Calculations on a Ba3Sc(CO3)F7(110) slab (Cmcm, orthorhombic) (outermost layer Ba, subsurface 3 F, from the bulk band edges) with HSE yield a conduction band minimum below the vacuum level of -0.54 eV.
With HSE, we obtain for a RbGaCr2O8(001) slab (C2/m, monoclinic) (outermost layer a half-occupied layer of Rb, subsurface O, from the bulk band edges) a conduction band minimum below the vacuum level of 2.56 eV.
Calculations on a wurtzite MnS(11-20) slab (outermost layer MnS, subsurface MnS, from the bulk band edges) with r²SCAN yield a conduction band minimum below the vacuum level of 3.64 eV.
With r²SCAN, we obtain for a Ba2V2Te2O11(001) slab (P21/m, monoclinic) (outermost layer O, subsurface V, 2 O, O, BaO and 2 Te, from the bulk band edges) a conduction band minimum below the vacuum level of 4.67 eV.
With HSE, we obtain for an In2GeTe(101) slab (I-42d, tetragonal) (outermost layer a half-occupied layer of Te, subsurface In, from the bulk band edges) a conduction band minimum below the vacuum level of 4.79 eV.
Calculations on a BaSr2GaO4F(112) slab (I4/mcm, tetragonal) (outermost layer a half-occupied layer of Ga2F2, subsurface O, from the bulk band edges) with r²SCAN yield a conduction band minimum below the vacuum level of 0.42 eV.
With HSE, we obtain for a Cs2PSe5(100) slab (P-1, triclinic) (outermost layer Se, subsurface Cs, from the bulk band edges) a conduction band minimum below the vacuum level of 2.96 eV.
Calculations on a Ca2NiRuO6(001) slab (C2/m, monoclinic) (outermost layer Ni, subsurface O, from the bulk band edges) with HSE yield a conduction band minimum below the vacuum level of 3.79 eV.
Calculations on a C14H16Ag2F6N6O8S2(001) slab (C2/m, monoclinic) (outermost layer O, subsurface 2 H, from the bulk band edges) with HSE yield a conduction band minimum below the vacuum level of 3.70 eV.
With HSE, we obtain for a stannite-type Cu2CdSiTe4(101) slab (outermost layer a half-occupied layer of Cd, subsurface Te, from the bulk band edges) a conduction band minimum below the vacuum level of 3.90 eV.
Calculations on a SiAsSe3(10-17) slab (R-3, rhombohedral) (outermost layer Se, subsurface Se (out of SiSe), Si (out of SiSe), Se, As and Se, from the bulk band edges) with HSE yield a conduction band minimum below the vacuum level of 3.87 eV.
With HSE, we obtain for the (001) surface of BaYCuTe3 (Cmcm) (ending in half a plane of BaCuTe over Te, from the bulk band edges) a conduction band minimum below the vacuum level of 3.53 eV.
With HSE, we obtain for a SrMg2Sb2(10-11) slab (P-3m1, trigonal) (outermost layer Mg, subsurface Sb, from the bulk band edges) a conduction band minimum below the vacuum level of 2.52 eV.
When the (110) surface of AlSb (F-43m) is measured, the electron affinity is 3.65 eV (single crystal, (110) face, photoelectric threshold minus gap). Calculations on a zinc-blende AlSb(110) slab (outermost layer AlSb, subsurface AlSb, from the bulk band edges) with r2SCAN+rVV10 yield a conduction band minimum below the vacuum level of 3.63 eV.
With r²SCAN, we obtain for a Ba6SrZr(BO3)6(02-21) slab (R-3, rhombohedral) (outermost layer 2 O, subsurface B, from the bulk band edges) a conduction band minimum below the vacuum level of 1.13 eV.
With r²SCAN, we obtain for a langasite-type La3Ga5HfO14(10-10) slab (outermost layer O, subsurface GaO, from the bulk band edges) a conduction band minimum below the vacuum level of 2.40 eV.
With HSE, we obtain for a MnNbF6(110) slab (P-1, triclinic) (outermost layer F, subsurface 2 F, from the bulk band edges) a conduction band minimum below the vacuum level of 3.88 eV.
With r2SCAN+rVV10, we obtain for a PBr7(011) slab (Pnma, orthorhombic) (outermost layer a half-occupied layer of Br, subsurface Br, Br, PBr, Br, Br, PBr, Br, Br, 2 Br and Br, from the bulk band edges) a conduction band minimum below the vacuum level of 4.63 eV.
With HSE, we obtain for a BiRuO4(301) slab (C2/c, monoclinic) (outermost layer BiRuO4, subsurface BiRuO4, from the bulk band edges) a conduction band minimum below the vacuum level of 5.73 eV.
Calculations on a CaP4(10-2) slab (P21/c, monoclinic) (outermost layer P, subsurface P and Ca, from the bulk band edges) with HSE yield a conduction band minimum below the vacuum level of 3.42 eV.
With r²SCAN, we obtain for a Sr3Sc2O6(101) slab (I4/mmm, tetragonal) (outermost layer ScO, subsurface O, from the bulk band edges) a conduction band minimum below the vacuum level of 1.43 eV.
Calculations on a CsMnI3(11-20) slab (P63/mmc, hexagonal) (outermost layer a half-occupied layer of CsMnI, subsurface 2 I, from the bulk band edges) with HSE yield a conduction band minimum below the vacuum level of 2.01 eV.
Calculations on the (10-11) surface of Cu6Zn3As4S12 (R3) (ending in S over Cu and Zn, from the bulk band edges) with r²SCAN yield a conduction band minimum below the vacuum level of 4.98 eV.
With r²SCAN, we obtain for a LaPS(101) slab (Pnma, orthorhombic) (outermost layer La, subsurface LaS, from the bulk band edges) a conduction band minimum below the vacuum level of 3.12 eV.